Simulation summary

orthorhombic Ba₂Si₅N₈ (Pmn2₁), N antisite on the Si site (N_{Si}), site 2a: 0 0.95 0.69 by hybrid DFT (HSE06) (remark: further charges may be stable) → transition level above valence band (+1/0) 1.06 eV, transition level below conduction band (+1/0) 3.07 eV, transition level above valence band (0/-1) 3.11 eV, transition level below conduction band (0/-1) 1.02 eV
(110)-oriented pyrochlore In₂Si₂O₇ surface, terminated by a half-occupied layer of InSi, with 2 O beneath, from the bulk band edges by hybrid DFT (HSE06) → electron affinity 3.39 eV
monoclinic BiInTeS₂ (P2₁/m), N on the S site (N_{S}), 2e position (0.95, 0.25, 0.12), grown under conditions most conducive to this defect by r2SCAN+rVV10 with HSE06 band edges → formation energy with Fermi level in mid gap 1.99 eV
beta-AlF₃, Ge on the Al site (Ge_{Al}), 8d site (0.25, 0.25, 0), growth conditions most favorable to the defect by r2SCAN with HSE06 band edges → formation energy with Fermi level at valence band top (charge +1) -4.46 eV, formation energy with Fermi level at valence band top (charge 0) 2.03 eV, formation energy with Fermi level at valence band top (charge -1) 8.53 eV